Simulation summary

GGA-PBEsol run on cubic La2O3 (Ia-3), K substituting for La (site 1 of 2), 1 in 16 (remark: doubtful: the moment doesn't fit the electron count, so bands are partly filled on this k-mesh) finished: net spin moment of the cell = 1.548 μB, largest spin moment on one atom = 0.104 μB
PBEsol+SOC run on Br1 H4 I1 Li2 O2 (Pmm2, no. 25), V_H⁰ center (site 1 of 2), cell size N_atoms = 40 finished: net spin moment of the cell = 0.981 μB, largest spin moment on one atom = 0.318 μB, largest orbital moment on one atom, in size = 0.063 μB
r²SCAN run on Al2 O5 Sn1 (Cmcm, no. 63), Ga_Sn center, sublattice concentration 1/6 finished: net spin moment of the cell = 1 μB, largest spin moment on one atom = 0.227 μB
DFT-LDA run on Mg2BiPO6 (Cmcm), Ge substituting for Bi, 1 in 4 finished: net spin moment of the cell = 1 μB, largest spin moment on one atom = 0.329 μB
r²SCAN run on BC8 Si, Cr_Si center, sublattice concentration 1/64 (remark: doubtful: the moment doesn't fit the electron count, so bands are partly filled on this k-mesh) finished: net spin moment of the cell = 2.5 μB, largest spin moment on one atom = 2.837 μB
AM05 run on O4 Sc2 Sr1 (Cmcm, no. 63), Pb_Sc center, sublattice concentration 1/12 (remark: doubtful: the moment doesn't fit the electron count, so bands are partly filled on this k-mesh) finished: net spin moment of the cell = 0.778 μB, largest spin moment on one atom = 0.189 μB
HSE run on Ag2 Mn1 Sb1 Se4 (Pmn2_1, no. 31), V_Ag⁰ center, cell size N_atoms = 32 finished: net spin moment of the cell = 17.25 μB, largest spin moment on one atom = 4.460 μB
r²SCAN run on B2 Ba1 Be2 F2 O6 Zn1 (P-3, no. 147), N_O center, 5.56% N-doped finished: net spin moment of the cell = 1 μB, largest spin moment on one atom = 0.493 μB
GGA-PBEsol run on Ga1 N1, Ti_Ga center, sublattice concentration 1/24 (remark: doubtful: the k-mesh, or the interpolation on it, may be too coarse) finished: net spin moment of the cell = 0.481 μB, largest spin moment on one atom = 0.340 μB
DFT-LDA run on Ba2 N2 Zn1 (I4/mmm, no. 139), O_i⁰ center, cell size N_atoms = 25 finished: net spin moment of the cell = 1.903 μB, largest spin moment on one atom = 0.308 μB
mBEEF run on K2 O4 U1 (I4/mmm, no. 139), Pu_U center, sublattice concentration 1/5 finished: net spin moment of the cell = 1.999 μB, largest spin moment on one atom = 2.343 μB
HSE run on Cu1 Mg5 Ni2 O8 (P4/mmm, no. 123), V_Mg⁰ center (site 1 of 2), cell size N_atoms = 32 (remark: doubtful) finished: net spin moment of the cell = 4.215 μB, largest spin moment on one atom = 1.690 μB
r2SCAN+D3(BJ) run on S2 Zr1 (C2/m, no. 12), V_S⁰ center (site 2 of 3), cell size N_atoms = 36 (remark: doubtful: the moment doesn't fit the electron count, so bands are partly filled on this k-mesh) finished: net spin moment of the cell = 1 μB, largest spin moment on one atom = 0.157 μB
LDA (VWN) run on FeRh2Pt (P4/mmm), neutral Rh vacancy, 32-atom cell (remark: doubtful) finished: net spin moment of the cell = 30.62 μB
r2SCAN0 run on β-InSe (P63/mmc), W substituting for Se, 1 in 16 finished: net spin moment of the cell = 2 μB, largest spin moment on one atom = 1.557 μB
PBEsol+D3(BJ) run on GaAlTeS (P3m1), Bi substituting for Te, 1 in 9 (remark: doubtful: the moment doesn't fit the electron count, so bands are partly filled on this k-mesh) finished: net spin moment of the cell = 0.550 μB, largest spin moment on one atom = 0.072 μB